Computed values

Formula, Symmetry, System, Functional, Result
NaCl-type CdS, -, (110) in-plane biaxial strain of +0.5%, LDA, frequency of the lowest Γ-point optical mode (negative values denote imaginary frequencies) 134.1 1/cm
B2NP, #115, external pressure of 4 GPa, GFN1-xTB (tight binding), frequency of the lowest Γ-point optical mode (negative values denote imaginary frequencies) 387.4 1/cm
GeF4, #217, -, PBEsol+D3, frequency of the lowest Γ-point optical mode (negative values denote imaginary frequencies) 118.3 1/cm
Sr2RuGa, #160, (0001) in-plane biaxial strain of -1.5%, HSE06, frequency of the lowest Γ-point optical mode (negative values denote imaginary frequencies) 70.85 1/cm
Hg4SSe3, #160, -, PBEsol, frequency of the lowest Γ-point optical mode (negative values denote imaginary frequencies) 18.48 1/cm; directionally averaged lattice thermal conductivity κ_L at 300 K 0.915 W/mK; 300 K lattice thermal conductivity (LTC) transverse to the c axis 0.977 W/mK; average lattice thermal conductivity of the isotopically pure crystal at 300 K 0.918 W/mK
GaAlAsSb, #160, -, r²SCAN, frequency of the lowest Γ-point optical mode (negative values denote imaginary frequencies) 42.82 1/cm
MnGa, #63, +1.2% [100]/[010] shear strain, PBEsol, frequency of the lowest Γ-point optical mode (negative values denote imaginary frequencies) 71.50 1/cm
CsCdYF6, #149, using the RbCdYF6 cell parameters, r²SCAN, frequency of the lowest Γ-point optical mode (negative values denote imaginary frequencies) 26.12 1/cm; one-third of the trace of the high-frequency dielectric tensor 2.078; directionally averaged long-wavelength refractive index 1.442; birefringence n_∥ − n_⊥ relative to the optic axis -0.044
KCuS, #63, -, r²SCAN, frequency of the lowest Γ-point optical mode (negative values denote imaginary frequencies) 64.60 1/cm; one-third of the trace of the high-frequency dielectric tensor 3.528; directionally averaged long-wavelength refractive index 1.878
TaRuNiCu, #47, (001) in-plane biaxial strain of -1.6%, r²SCAN, frequency of the lowest Γ-point optical mode (negative values denote imaginary frequencies) 140.0 1/cm
CrB-type YGe, -, +2.4% [010]/[100] shear strain, PBEsol, frequency of the lowest Γ-point optical mode (negative values denote imaginary frequencies) 108.1 1/cm
ZrTiSnTe6, #156, -, rVV10, frequency of the lowest Γ-point optical mode (negative values denote imaginary frequencies) 15.70 1/cm